Relaxed structures from a DFT study of an adlayer of Al(CH3) on Al-terminated D023-ZrAl3(110)

They can include metastable forms and reference structures, such as a clean host or a free molecule. Learned potentials proposed many of the starting structures, and made any amorphous part.

A slab (Al67CH3Zr18), relaxed in rev-vdW-DF2 with the first 48 atoms held:
89
Lattice="12.1265 0 0 -0.2084 12.1247 0 0 0 27.5" pbc="T T F"
Al 6.063 0 6
Al 0.993 1.01 6
Al 8.05 2.021 6
Al 2.979 3.031 6
Al 10.036 4.042 6
Al 4.966 5.052 6
Al -0.104 6.062 6
Al 6.952 7.073 6
Al 1.882 8.083 6
Al 8.938 9.094 6
Al 3.869 10.104 6
Al 10.925 11.114 6
Al 3.529 0.505 7.417
Zr 10.662 1.439 7.417
Zr 5.437 2.602 7.417
Al 0.444 3.537 7.417
Al 7.502 4.546 7.417
Zr 2.508 5.481 7.417
Zr 9.41 6.644 7.417
Al 4.416 7.579 7.417
Al 11.474 8.588 7.417
Zr 6.481 9.523 7.417
Zr 1.256 10.685 7.417
Al 8.389 11.62 7.417
Al 6.063 0 8.834
Al 0.993 1.01 8.834
Al 8.05 2.021 8.834
Al 2.979 3.031 8.834
Al 10.036 4.042 8.834
Al 4.966 5.052 8.834
Al -0.104 6.062 8.834
Al 6.952 7.073 8.834
Al 1.882 8.083 8.834
Al 8.938 9.094 8.834
Al 3.869 10.104 8.834
Al 10.925 11.114 8.834
Zr 3.451 0.581 10.25
Al 10.584 1.516 10.25
Al 5.515 2.525 10.25
Zr 0.522 3.46 10.25
Zr 7.423 4.623 10.25
Al 2.43 5.558 10.25
Al 9.488 6.567 10.25
Zr 4.495 7.502 10.25
Zr 11.396 8.665 10.25
Al 6.403 9.599 10.25
Al 1.334 10.608 10.25
Zr 8.467 11.543 10.25
Al 6.074 0.003 11.59
Al 8.046 2.01 11.591
Al 10.033 4.039 11.587
Al 12.021 6.065 11.588
Al 1.88 8.085 11.588
Al 3.871 10.108 11.587
Al 1.004 1.024 11.716
Al 2.96 3.018 11.738
Al 4.979 5.072 11.74
Al 6.939 7.063 11.716
Al 8.952 9.105 11.723
Al 10.914 11.101 11.722
Zr 5.459 2.58 13.043
Zr 10.66 1.447 13.061
Zr 2.502 5.487 13.066
Zr 9.417 6.636 13.057
Zr 6.473 9.526 13.061
Zr 1.264 10.678 13.056
Al 3.456 0.557 13.34
Al 7.448 4.619 13.341
Al 0.487 3.486 13.374
Al 4.467 7.539 13.371
Al 11.41 8.651 13.411
Al 8.448 11.562 13.418
Al 8.108 2.026 14.24
Al 10.042 4.05 14.246
Al 12.021 6.067 14.245
Al 1.877 8.085 14.245
Al 3.86 10.1 14.246
Al 5.848 12.072 14.24
Al 1.016 1.036 14.557
Al 2.931 3.06 14.585
Al 4.933 5.108 14.587
Al 6.926 7.051 14.557
Al 8.949 9.098 14.551
Al 10.921 11.104 14.551
Al 5.6 2.506 15.734
C 5.774 2.387 17.69
H 5.702 1.343 18.028
H 6.751 2.778 18.013
H 4.99 2.968 18.199

A slab (Al67CH3Zr18), relaxed in rev-vdW-DF2 with the first 48 atoms held:
89
Lattice="12.1265 0 0 -0.2084 12.1247 0 0 0 27.5" pbc="T T F"
Al 6.063 0 6
Al 0.993 1.01 6
Al 8.05 2.021 6
Al 2.979 3.031 6
Al 10.036 4.042 6
Al 4.966 5.052 6
Al -0.104 6.062 6
Al 6.952 7.073 6
Al 1.882 8.083 6
Al 8.938 9.094 6
Al 3.869 10.104 6
Al 10.925 11.114 6
Al 3.529 0.505 7.417
Zr 10.662 1.439 7.417
Zr 5.437 2.602 7.417
Al 0.444 3.537 7.417
Al 7.502 4.546 7.417
Zr 2.508 5.481 7.417
Zr 9.41 6.644 7.417
Al 4.416 7.579 7.417
Al 11.474 8.588 7.417
Zr 6.481 9.523 7.417
Zr 1.256 10.685 7.417
Al 8.389 11.62 7.417
Al 6.063 0 8.834
Al 0.993 1.01 8.834
Al 8.05 2.021 8.834
Al 2.979 3.031 8.834
Al 10.036 4.042 8.834
Al 4.966 5.052 8.834
Al -0.104 6.062 8.834
Al 6.952 7.073 8.834
Al 1.882 8.083 8.834
Al 8.938 9.094 8.834
Al 3.869 10.104 8.834
Al 10.925 11.114 8.834
Zr 3.451 0.581 10.25
Al 10.584 1.516 10.25
Al 5.515 2.525 10.25
Zr 0.522 3.46 10.25
Zr 7.423 4.623 10.25
Al 2.43 5.558 10.25
Al 9.488 6.567 10.25
Zr 4.495 7.502 10.25
Zr 11.396 8.665 10.25
Al 6.403 9.599 10.25
Al 1.334 10.608 10.25
Zr 8.467 11.543 10.25
Al 8.051 2.018 11.588
Al 10.039 4.044 11.586
Al -0.101 6.073 11.591
Al 1.871 8.08 11.59
Al 3.865 10.1 11.588
Al 5.857 12.123 11.588
Al 1.007 1.02 11.716
Al 2.966 3.01 11.74
Al 4.985 5.065 11.738
Al 6.941 7.059 11.716
Al 8.95 9.107 11.722
Al 10.912 11.102 11.723
Zr 2.486 5.502 13.044
Zr 10.655 1.447 13.057
Zr 5.444 2.596 13.066
Zr 9.411 6.636 13.06
Zr 6.473 9.53 13.056
Zr 1.263 10.681 13.061
Al 0.498 3.463 13.341
Al 4.489 7.526 13.34
Al 3.479 0.542 13.368
Al 7.457 4.597 13.377
Al 11.415 8.646 13.418
Al 8.453 11.557 13.411
Al 8.051 2.016 14.245
Al 10.029 4.033 14.245
Al 11.961 6.059 14.24
Al 1.891 8.132 14.24
Al 3.877 10.106 14.246
Al 5.86 12.122 14.246
Al 1.02 1.03 14.557
Al 3.015 2.969 14.587
Al 5.01 5.024 14.585
Al 6.928 7.047 14.557
Al 8.942 9.104 14.55
Al 10.914 11.109 14.551
Al 2.309 5.536 15.734
C 2.107 5.623 17.688
H 1.167 5.139 17.996
H 2.077 6.666 18.039
H 2.935 5.111 18.201

A slab (Al67CH3Zr18), relaxed in rev-vdW-DF2 with the first 48 atoms held:
89
Lattice="12.1265 0 0 -0.2084 12.1247 0 0 0 27.5" pbc="T T F"
Al 6.063 0 6
Al 0.993 1.01 6
Al 8.05 2.021 6
Al 2.979 3.031 6
Al 10.036 4.042 6
Al 4.966 5.052 6
Al -0.104 6.062 6
Al 6.952 7.073 6
Al 1.882 8.083 6
Al 8.938 9.094 6
Al 3.869 10.104 6
Al 10.925 11.114 6
Al 3.529 0.505 7.417
Zr 10.662 1.439 7.417
Zr 5.437 2.602 7.417
Al 0.444 3.537 7.417
Al 7.502 4.546 7.417
Zr 2.508 5.481 7.417
Zr 9.41 6.644 7.417
Al 4.416 7.579 7.417
Al 11.474 8.588 7.417
Zr 6.481 9.523 7.417
Zr 1.256 10.685 7.417
Al 8.389 11.62 7.417
Al 6.063 0 8.834
Al 0.993 1.01 8.834
Al 8.05 2.021 8.834
Al 2.979 3.031 8.834
Al 10.036 4.042 8.834
Al 4.966 5.052 8.834
Al -0.104 6.062 8.834
Al 6.952 7.073 8.834
Al 1.882 8.083 8.834
Al 8.938 9.094 8.834
Al 3.869 10.104 8.834
Al 10.925 11.114 8.834
Zr 3.451 0.581 10.25
Al 10.584 1.516 10.25
Al 5.515 2.525 10.25
Zr 0.522 3.46 10.25
Zr 7.423 4.623 10.25
Al 2.43 5.558 10.25
Al 9.488 6.567 10.25
Zr 4.495 7.502 10.25
Zr 11.396 8.665 10.25
Al 6.403 9.599 10.25
Al 1.334 10.608 10.25
Zr 8.467 11.543 10.25
Al 8.051 2.018 11.588
Al 10.039 4.044 11.587
Al -0.101 6.073 11.591
Al 1.871 8.08 11.591
Al 3.866 10.1 11.587
Al 5.857 12.123 11.588
Al 1.007 1.021 11.716
Al 2.966 3.011 11.739
Al 4.986 5.066 11.739
Al 6.942 7.059 11.716
Al 8.95 9.107 11.723
Al 10.912 11.102 11.723
Zr 2.486 5.502 13.043
Zr 10.655 1.447 13.057
Zr 5.443 2.596 13.066
Zr 9.412 6.636 13.061
Zr 6.473 9.53 13.056
Zr 1.264 10.682 13.061
Al 0.498 3.464 13.341
Al 4.49 7.526 13.34
Al 3.478 0.544 13.371
Al 7.459 4.597 13.374
Al 11.415 8.646 13.418
Al 8.453 11.557 13.411
Al 8.051 2.016 14.245
Al 10.03 4.033 14.246
Al 11.965 6.056 14.239
Al 1.888 8.136 14.24
Al 3.877 10.108 14.246
Al 5.86 12.122 14.245
Al 1.019 1.032 14.557
Al 3.012 2.976 14.586
Al 5.016 5.022 14.586
Al 6.929 7.046 14.557
Al 8.943 9.104 14.551
Al 10.914 11.11 14.551
Al 2.357 5.588 15.734
C 2.192 5.716 17.69
H 1.176 5.439 18.012
H 2.382 6.745 18.031
H 2.905 5.05 18.198

A slab (Al67CH3Zr18), relaxed in rev-vdW-DF2 with the first 48 atoms held:
89
Lattice="12.1265 0 0 -0.2084 12.1247 0 0 0 27.5" pbc="T T F"
Al 6.063 0 6
Al 0.993 1.01 6
Al 8.05 2.021 6
Al 2.979 3.031 6
Al 10.036 4.042 6
Al 4.966 5.052 6
Al -0.104 6.062 6
Al 6.952 7.073 6
Al 1.882 8.083 6
Al 8.938 9.094 6
Al 3.869 10.104 6
Al 10.925 11.114 6
Al 3.529 0.505 7.417
Zr 10.662 1.439 7.417
Zr 5.437 2.602 7.417
Al 0.444 3.537 7.417
Al 7.502 4.546 7.417
Zr 2.508 5.481 7.417
Zr 9.41 6.644 7.417
Al 4.416 7.579 7.417
Al 11.474 8.588 7.417
Zr 6.481 9.523 7.417
Zr 1.256 10.685 7.417
Al 8.389 11.62 7.417
Al 6.063 0 8.834
Al 0.993 1.01 8.834
Al 8.05 2.021 8.834
Al 2.979 3.031 8.834
Al 10.036 4.042 8.834
Al 4.966 5.052 8.834
Al -0.104 6.062 8.834
Al 6.952 7.073 8.834
Al 1.882 8.083 8.834
Al 8.938 9.094 8.834
Al 3.869 10.104 8.834
Al 10.925 11.114 8.834
Zr 3.451 0.581 10.25
Al 10.584 1.516 10.25
Al 5.515 2.525 10.25
Zr 0.522 3.46 10.25
Zr 7.423 4.623 10.25
Al 2.43 5.558 10.25
Al 9.488 6.567 10.25
Zr 4.495 7.502 10.25
Zr 11.396 8.665 10.25
Al 6.403 9.599 10.25
Al 1.334 10.608 10.25
Zr 8.467 11.543 10.25
Al 6.078 0.002 11.596
Al 8.044 2.027 11.59
Al 10.035 4.041 11.589
Al -0.104 6.063 11.589
Al 1.876 8.089 11.59
Al 3.867 10.089 11.596
Al 1.006 1.024 11.727
Al 2.966 3.018 11.727
Al 4.984 5.051 11.731
Al 6.94 7.054 11.725
Al 8.957 9.106 11.725
Al 10.926 11.096 11.731
Al 3.577 0.457 12.983
Zr 10.659 1.443 13.059
Zr 5.43 2.57 13.11
Zr 2.505 5.484 13.059
Zr 9.425 6.629 13.052
Zr 6.476 9.527 13.056
Zr 1.288 10.692 13.109
Al 0.502 3.48 13.37
Al 7.435 4.597 13.424
Al 4.493 7.497 13.404
Al 11.422 8.654 13.424
Al 8.472 11.545 13.404
Al 8.068 2.01 14.245
Al 10.04 4.043 14.244
Al 12.021 6.059 14.244
Al 1.893 8.065 14.245
Al 3.912 10.054 14.267
Al 5.905 12.082 14.268
Al 6.955 7.059 14.545
Al 8.953 9.091 14.545
Al 0.936 1.042 14.599
Al 2.947 3.087 14.599
Al 4.971 5.078 14.563
Al 10.9 11.108 14.563
Al 3.419 0.612 15.537
C 3.888 0.144 17.404
H 4.951 0.339 17.607
H 3.476 11.207 17.609
H 3.284 0.754 18.094

A slab (Al67CH3Zr18), relaxed in rev-vdW-DF2 with the first 48 atoms held:
89
Lattice="12.1265 0 0 -0.2084 12.1247 0 0 0 27.5" pbc="T T F"
Al 6.063 0 6
Al 0.993 1.01 6
Al 8.05 2.021 6
Al 2.979 3.031 6
Al 10.036 4.042 6
Al 4.966 5.052 6
Al -0.104 6.062 6
Al 6.952 7.073 6
Al 1.882 8.083 6
Al 8.938 9.094 6
Al 3.869 10.104 6
Al 10.925 11.114 6
Al 3.529 0.505 7.417
Zr 10.662 1.439 7.417
Zr 5.437 2.602 7.417
Al 0.444 3.537 7.417
Al 7.502 4.546 7.417
Zr 2.508 5.481 7.417
Zr 9.41 6.644 7.417
Al 4.416 7.579 7.417
Al 11.474 8.588 7.417
Zr 6.481 9.523 7.417
Zr 1.256 10.685 7.417
Al 8.389 11.62 7.417
Al 6.063 0 8.834
Al 0.993 1.01 8.834
Al 8.05 2.021 8.834
Al 2.979 3.031 8.834
Al 10.036 4.042 8.834
Al 4.966 5.052 8.834
Al -0.104 6.062 8.834
Al 6.952 7.073 8.834
Al 1.882 8.083 8.834
Al 8.938 9.094 8.834
Al 3.869 10.104 8.834
Al 10.925 11.114 8.834
Zr 3.451 0.581 10.25
Al 10.584 1.516 10.25
Al 5.515 2.525 10.25
Zr 0.522 3.46 10.25
Zr 7.423 4.623 10.25
Al 2.43 5.558 10.25
Al 9.488 6.567 10.25
Zr 4.495 7.502 10.25
Zr 11.396 8.665 10.25
Al 6.403 9.599 10.25
Al 1.334 10.608 10.25
Zr 8.467 11.543 10.25
Al 6.078 0.002 11.596
Al 8.044 2.026 11.59
Al 10.035 4.041 11.589
Al -0.104 6.063 11.589
Al 1.876 8.089 11.59
Al 3.867 10.089 11.597
Al 1.006 1.024 11.727
Al 2.966 3.018 11.727
Al 4.984 5.051 11.731
Al 6.939 7.054 11.725
Al 8.957 9.107 11.725
Al 10.926 11.096 11.731
Al 3.577 0.457 12.983
Zr 10.66 1.443 13.059
Zr 5.431 2.569 13.11
Zr 2.505 5.483 13.059
Zr 9.425 6.629 13.052
Zr 6.476 9.528 13.056
Zr 1.289 10.692 13.11
Al 0.501 3.481 13.368
Al 7.435 4.597 13.425
Al 4.492 7.497 13.403
Al 11.422 8.654 13.424
Al 8.473 11.546 13.403
Al 8.069 2.011 14.244
Al 10.04 4.043 14.244
Al 12.021 6.058 14.244
Al 1.892 8.064 14.244
Al 3.911 10.053 14.267
Al 5.907 12.084 14.267
Al 6.954 7.059 14.545
Al 8.952 9.092 14.546
Al 0.938 1.043 14.597
Al 2.946 3.086 14.597
Al 4.971 5.077 14.564
Al 10.9 11.108 14.564
Al 3.424 0.608 15.537
C 3.875 0.151 17.412
H 4.484 11.544 17.481
H 4.175 1.063 17.949
H 2.779 11.855 17.908

A slab (Al70C4H12Zr18), relaxed in rev-vdW-DF2 with the first 48 atoms held:
104
Lattice="12.1265 0 0 -0.2084 12.1247 0 0 0 27.5" pbc="T T F"
Al 6.063 0 6
Al 0.993 1.01 6
Al 8.05 2.021 6
Al 2.979 3.031 6
Al 10.036 4.042 6
Al 4.966 5.052 6
Al -0.104 6.062 6
Al 6.952 7.073 6
Al 1.882 8.083 6
Al 8.938 9.094 6
Al 3.869 10.104 6
Al 10.925 11.114 6
Al 3.529 0.505 7.417
Zr 10.662 1.439 7.417
Zr 5.437 2.602 7.417
Al 0.444 3.537 7.417
Al 7.502 4.546 7.417
Zr 2.508 5.481 7.417
Zr 9.41 6.644 7.417
Al 4.416 7.579 7.417
Al 11.474 8.588 7.417
Zr 6.481 9.523 7.417
Zr 1.256 10.685 7.417
Al 8.389 11.62 7.417
Al 6.063 0 8.834
Al 0.993 1.01 8.834
Al 8.05 2.021 8.834
Al 2.979 3.031 8.834
Al 10.036 4.042 8.834
Al 4.966 5.052 8.834
Al -0.104 6.062 8.834
Al 6.952 7.073 8.834
Al 1.882 8.083 8.834
Al 8.938 9.094 8.834
Al 3.869 10.104 8.834
Al 10.925 11.114 8.834
Zr 3.451 0.581 10.25
Al 10.584 1.516 10.25
Al 5.515 2.525 10.25
Zr 0.522 3.46 10.25
Zr 7.423 4.623 10.25
Al 2.43 5.558 10.25
Al 9.488 6.567 10.25
Zr 4.495 7.502 10.25
Zr 11.396 8.665 10.25
Al 6.403 9.599 10.25
Al 1.334 10.608 10.25
Zr 8.467 11.543 10.25
Al 8.039 2.012 11.595
Al 10.036 4.042 11.602
Al -0.093 6.071 11.595
Al 3.869 10.104 11.593
Al 6.067 0.012 11.653
Al 0.996 1.005 11.706
Al 2.965 3.009 11.708
Al 4.98 5.074 11.708
Al 6.949 7.078 11.706
Al 1.878 8.071 11.653
Al 8.942 9.118 11.738
Al 10.921 11.09 11.738
Zr 5.45 2.639 13.023
Zr 2.496 5.445 13.023
Al 3.528 0.563 13.085
Zr 10.637 1.436 13.072
Zr 9.434 6.647 13.072
Al 4.418 7.52 13.084
Zr 6.442 9.532 13.102
Zr 1.295 10.677 13.102
Al 0.492 3.448 13.344
Al 7.454 4.636 13.344
Al 11.455 8.636 13.445
Al 8.409 11.572 13.445
Al 8.046 2.066 14.249
Al -0.101 6.017 14.249
Al 10.036 4.042 14.265
Al 3.869 10.105 14.262
Al 1.981 8.094 14.425
Al 5.756 12.115 14.425
Al 0.955 1.021 14.546
Al 6.99 7.063 14.546
Al 2.988 2.936 14.597
Al 4.957 5.147 14.596
Al 8.964 9.103 14.57
Al 10.899 11.105 14.57
Al 3.33 0.29 15.917
Al 5.313 2.21 15.87
Al 2.633 5.876 15.87
Al 4.617 7.796 15.916
H 5.772 9.651 17.333
H 1.967 10.555 17.326
H 6.742 3.634 17.497
H 1.199 4.463 17.501
C 6.002 2.828 17.624
C 1.945 5.264 17.626
C 5.259 8.705 17.563
C 2.473 11.504 17.56
H 1.965 0.031 18.088
H 5.967 8.05 18.097
H 6.48 2.005 18.176
H 5.181 3.217 18.246
H 2.765 4.87 18.246
H 1.474 6.091 18.178
H 4.414 8.917 18.238
H 3.313 11.296 18.242

A slab (Al70C4H12Zr18), relaxed in rev-vdW-DF2 with the first 48 atoms held:
104
Lattice="12.1265 0 0 -0.2084 12.1247 0 0 0 27.5" pbc="T T F"
Al 6.063 0 6
Al 0.993 1.01 6
Al 8.05 2.021 6
Al 2.979 3.031 6
Al 10.036 4.042 6
Al 4.966 5.052 6
Al -0.104 6.062 6
Al 6.952 7.073 6
Al 1.882 8.083 6
Al 8.938 9.094 6
Al 3.869 10.104 6
Al 10.925 11.114 6
Al 3.529 0.505 7.417
Zr 10.662 1.439 7.417
Zr 5.437 2.602 7.417
Al 0.444 3.537 7.417
Al 7.502 4.546 7.417
Zr 2.508 5.481 7.417
Zr 9.41 6.644 7.417
Al 4.416 7.579 7.417
Al 11.474 8.588 7.417
Zr 6.481 9.523 7.417
Zr 1.256 10.685 7.417
Al 8.389 11.62 7.417
Al 6.063 0 8.834
Al 0.993 1.01 8.834
Al 8.05 2.021 8.834
Al 2.979 3.031 8.834
Al 10.036 4.042 8.834
Al 4.966 5.052 8.834
Al -0.104 6.062 8.834
Al 6.952 7.073 8.834
Al 1.882 8.083 8.834
Al 8.938 9.094 8.834
Al 3.869 10.104 8.834
Al 10.925 11.114 8.834
Zr 3.451 0.581 10.25
Al 10.584 1.516 10.25
Al 5.515 2.525 10.25
Zr 0.522 3.46 10.25
Zr 7.423 4.623 10.25
Al 2.43 5.558 10.25
Al 9.488 6.567 10.25
Zr 4.495 7.502 10.25
Zr 11.396 8.665 10.25
Al 6.403 9.599 10.25
Al 1.334 10.608 10.25
Zr 8.467 11.543 10.25
Al 8.05 2.017 11.591
Al 10.047 4.05 11.605
Al 1.877 8.077 11.59
Al 3.871 10.111 11.6
Al 5.849 12.123 11.601
Al 1 1.022 11.719
Al 2.966 3.011 11.735
Al 4.98 5.05 11.699
Al -0.104 6.064 11.651
Al 10.922 11.116 11.714
Al 6.932 7.055 11.76
Al 8.972 9.118 11.777
Zr 2.517 5.514 12.997
Zr 10.659 1.477 13.09
Zr 5.424 2.599 13.105
Al 0.486 3.552 13.094
Zr 9.414 6.628 13.085
Zr 6.479 9.542 13.064
Zr 1.273 10.678 13.088
Al 7.414 4.577 13.267
Al 4.472 7.519 13.251
Al 11.467 8.627 13.292
Al 8.475 11.594 13.291
Al 3.466 0.565 13.419
Al 6.074 0.016 14.259
Al 8.021 2.019 14.261
Al 9.944 4.037 14.275
Al 1.918 8.074 14.252
Al 3.864 10.085 14.257
Al 11.979 5.98 14.414
Al 0.999 0.997 14.558
Al 2.887 3.077 14.636
Al 4.966 5.051 14.555
Al 6.868 6.999 14.637
Al 10.922 11.092 14.557
Al 9.025 9.169 14.655
Al 9.423 6.64 15.829
Al 6.493 9.524 15.815
Al 0.202 3.369 15.902
Al 2.043 5.416 15.86
H 10.677 1.966 17.344
H 3.492 6.844 17.472
C 11.467 2.7 17.565
C 2.657 6.139 17.604
C 6.166 9.757 17.742
C 9.577 6.368 17.774
H 5.113 9.547 17.986
H 11.024 3.533 18.133
H 9.188 5.377 18.057
H 10.627 6.427 18.101
H 1.839 6.667 18.117
H 6.386 10.79 18.057
H 0.094 2.216 18.207
H 2.999 5.327 18.264
H 9.002 7.129 18.322
H 6.795 9.079 18.337

A slab (Al70C4H12Zr18), relaxed in rev-vdW-DF2 with the first 48 atoms held:
104
Lattice="12.1265 0 0 -0.2084 12.1247 0 0 0 27.5" pbc="T T F"
Al 6.063 0 6
Al 0.993 1.01 6
Al 8.05 2.021 6
Al 2.979 3.031 6
Al 10.036 4.042 6
Al 4.966 5.052 6
Al -0.104 6.062 6
Al 6.952 7.073 6
Al 1.882 8.083 6
Al 8.938 9.094 6
Al 3.869 10.104 6
Al 10.925 11.114 6
Al 3.529 0.505 7.417
Zr 10.662 1.439 7.417
Zr 5.437 2.602 7.417
Al 0.444 3.537 7.417
Al 7.502 4.546 7.417
Zr 2.508 5.481 7.417
Zr 9.41 6.644 7.417
Al 4.416 7.579 7.417
Al 11.474 8.588 7.417
Zr 6.481 9.523 7.417
Zr 1.256 10.685 7.417
Al 8.389 11.62 7.417
Al 6.063 0 8.834
Al 0.993 1.01 8.834
Al 8.05 2.021 8.834
Al 2.979 3.031 8.834
Al 10.036 4.042 8.834
Al 4.966 5.052 8.834
Al -0.104 6.062 8.834
Al 6.952 7.073 8.834
Al 1.882 8.083 8.834
Al 8.938 9.094 8.834
Al 3.869 10.104 8.834
Al 10.925 11.114 8.834
Zr 3.451 0.581 10.25
Al 10.584 1.516 10.25
Al 5.515 2.525 10.25
Zr 0.522 3.46 10.25
Zr 7.423 4.623 10.25
Al 2.43 5.558 10.25
Al 9.488 6.567 10.25
Zr 4.495 7.502 10.25
Zr 11.396 8.665 10.25
Al 6.403 9.599 10.25
Al 1.334 10.608 10.25
Zr 8.467 11.543 10.25
Al 8.043 2.016 11.595
Al 10.038 4.043 11.6
Al -0.1 6.064 11.599
Al 1.89 8.082 11.598
Al 3.877 10.107 11.646
Al 6.068 0.013 11.65
Al 1.011 1.013 11.719
Al 2.958 3.026 11.736
Al 4.966 5.075 11.697
Al 6.948 7.063 11.726
Al 8.96 9.112 11.726
Al 10.927 11.107 11.73
Zr 5.468 2.633 13.008
Zr 6.485 9.566 13.016
Al 3.549 0.546 13.102
Zr 10.664 1.463 13.075
Zr 2.53 5.496 13.128
Zr 9.417 6.66 13.089
Al 4.481 7.562 13.07
Zr 1.293 10.678 13.102
Al 7.451 4.64 13.347
Al 0.534 3.473 13.415
Al 11.402 8.672 13.405
Al 8.434 11.609 13.365
Al 8.054 2.068 14.251
Al 10.035 4.058 14.263
Al 12 6.056 14.259
Al 1.816 8.072 14.27
Al 3.845 9.919 14.419
Al 5.788 12.066 14.397
Al 4.99 5.021 14.54
Al 0.978 1.016 14.562
Al 3.021 2.925 14.632
Al 6.894 7.088 14.623
Al 8.931 9.113 14.569
Al 10.895 11.125 14.564
Al 6.105 9.477 15.848
Al 3.336 0.212 15.913
Al 5.349 2.093 15.857
Al 4.235 7.381 15.864
H 2.661 6.02 17.42
H 1.821 10.625 17.375
H 6.849 3.475 17.462
C 6.033 2.748 17.6
C 3.379 6.84 17.573
H 7.366 10.887 17.62
C 2.464 11.493 17.589
C 6.636 10.063 17.666
H 2.848 7.693 18.026
H 2.087 0.098 18.172
H 6.413 1.916 18.213
H 5.229 3.243 18.167
H 7.093 9.23 18.221
H 5.761 10.41 18.237
H 3.309 11.159 18.211
H 4.149 6.501 18.285

A slab (Al70C4H12Zr18), relaxed in rev-vdW-DF2 with the first 48 atoms held:
104
Lattice="12.1265 0 0 -0.2084 12.1247 0 0 0 27.5" pbc="T T F"
Al 6.063 0 6
Al 0.993 1.01 6
Al 8.05 2.021 6
Al 2.979 3.031 6
Al 10.036 4.042 6
Al 4.966 5.052 6
Al -0.104 6.062 6
Al 6.952 7.073 6
Al 1.882 8.083 6
Al 8.938 9.094 6
Al 3.869 10.104 6
Al 10.925 11.114 6
Al 3.529 0.505 7.417
Zr 10.662 1.439 7.417
Zr 5.437 2.602 7.417
Al 0.444 3.537 7.417
Al 7.502 4.546 7.417
Zr 2.508 5.481 7.417
Zr 9.41 6.644 7.417
Al 4.416 7.579 7.417
Al 11.474 8.588 7.417
Zr 6.481 9.523 7.417
Zr 1.256 10.685 7.417
Al 8.389 11.62 7.417
Al 6.063 0 8.834
Al 0.993 1.01 8.834
Al 8.05 2.021 8.834
Al 2.979 3.031 8.834
Al 10.036 4.042 8.834
Al 4.966 5.052 8.834
Al -0.104 6.062 8.834
Al 6.952 7.073 8.834
Al 1.882 8.083 8.834
Al 8.938 9.094 8.834
Al 3.869 10.104 8.834
Al 10.925 11.114 8.834
Zr 3.451 0.581 10.25
Al 10.584 1.516 10.25
Al 5.515 2.525 10.25
Zr 0.522 3.46 10.25
Zr 7.423 4.623 10.25
Al 2.43 5.558 10.25
Al 9.488 6.567 10.25
Zr 4.495 7.502 10.25
Zr 11.396 8.665 10.25
Al 6.403 9.599 10.25
Al 1.334 10.608 10.25
Zr 8.467 11.543 10.25
Al 8.05 2.021 11.602
Al 10.033 4.043 11.598
Al -0.104 6.07 11.605
Al 3.869 10.096 11.605
Al 5.858 12.123 11.598
Al 0.998 1.03 11.722
Al 2.974 3.012 11.722
Al 4.982 5.071 11.734
Al 6.95 7.067 11.716
Al 1.882 8.083 11.663
Al 8.941 9.1 11.716
Al 10.909 11.095 11.735
Zr 2.464 5.472 13.021
Zr 1.301 10.694 13.021
Zr 10.654 1.423 13.095
Zr 5.445 2.619 13.095
Zr 9.433 6.643 13.103
Al 4.404 7.541 13.088
Al 11.487 8.625 13.088
Zr 6.458 9.523 13.103
Al 3.48 0.597 13.335
Al 0.493 3.445 13.335
Al 7.439 4.623 13.401
Al 8.452 11.543 13.401
Al 6.063 0.034 14.265
Al 8.05 2.021 14.264
Al 10.036 4.008 14.265
Al -0.089 5.984 14.273
Al 3.853 10.182 14.272
Al 1.882 8.083 14.49
Al 0.995 1.025 14.565
Al 2.978 3.017 14.565
Al 4.937 5.131 14.637
Al 6.968 7.059 14.558
Al 8.924 9.107 14.558
Al 10.954 11.035 14.637
Al 2.522 5.815 15.854
Al 4.568 7.752 15.867
Al 11.323 8.415 15.867
Al 1.244 10.35 15.854
H 10.148 6.681 17.402
H 5.707 9.504 17.409
H 0.958 4.775 17.642
C 10.746 7.588 17.58
C 5.141 8.576 17.582
H 2.819 11.377 17.64
C 1.926 5.298 17.671
C 1.845 10.865 17.67
H 2.664 4.622 18.131
H 5.785 7.875 18.137
H 1.114 11.55 18.129
H 11.618 7.317 18.196
H 10.132 8.302 18.151
H 4.268 8.812 18.212
H 1.824 6.179 18.322
H 1.938 9.985 18.323
